DFT results

W3MoSe4S4 [P3m1] by HSE06 with spin–orbit coupling => undoped conductivity over relaxation time (600 K) 0.00052 ×10¹⁸ per Ω m s, undoped conductivity over relaxation time (900 K) 0.018 ×10¹⁸ per Ω m s
AlMoO3 [P21/m] by r2SCAN+U and HSE06 => electronic permittivity 3.95, ionic permittivity 4.30, refractive index 1.99, birefringence 0.281, reflectance below the gap 0.109, electronic polarisability 7.06 Å³ per formula unit
nickel fluorosilicate [R3̄, no. 148] by r2SCAN+U and HSE06 => strongest infrared line 701 cm-1, strongest infrared line's intensity 1365 km/mol, total infrared intensity 2867 km/mol, highest polar longitudinal frequency 857 cm-1
Co1 Fe1 O5 P1 [Pnma, no. 62], 300 K by r2SCAN+U => frequency below which heat is carried (50%) 65 cm-1, frequency below which heat is carried (90%) 217 cm-1
α-copper niobate by r²SCAN => percent change of axes for 1 percent of volume (a) 0.20, percent change of axes for 1 percent of volume (b) 0.35, percent change of axes for 1 percent of volume (c) 0.45
perovskite RbUO₃ by r2SCAN+U (remark: without LO-TO splitting) => highest zone-center phonon 400 cm-1
orthorhombic calcium zirconium oxide [Pnma, no. 62] by r²SCAN => mean linear thermal expansion (1000 K) 10.0 ppm/K, mean linear thermal expansion (1300 K) 10.1 ppm/K
indium tellurate [P321, no. 150], 300 K by r²SCAN => cubic forces at classical thermal displacements percent of harmonic 13, four phonon percent of heat carrying phonons scattering 3, tunnelling percent of conductivity 5
Bi2 Mg1 O6 Pt1 [P2₁/c, no. 14] by r²SCAN => rms displacement along one axis at 298 K (Bi) 0.075 Å, rms displacement along one axis at 298 K (Mg) 0.077 Å, rms displacement along one axis at 298 K (Pt) 0.055 Å, rms displacement along one axis at 298 K (O) 0.082 Å
F5 Sb1 Tl2 [Cmcm, no. 63] by r2SCAN+rVV10 => vibrational free energy (50 K) 31 meV/atom, vibrational free energy (100 K) 24 meV/atom, vibrational free energy (200 K) -1 meV/atom, vibrational free energy (298 K) -37 meV/atom, vibrational free energy (600 K) -189 meV/atom, vibrational free energy (1000 K) -448 meV/atom
Cu6TaNbTe8 [P-4m2] by r2SCAN and r2SCAN+rVV10 => static dielectric constant 9.5
Ag1 C2 La1 O6 [C2/c, no. 15] by r²SCAN => highest phonon frequency 1596 cm-1, highest longitudinal phonon frequency at gamma 1595 cm-1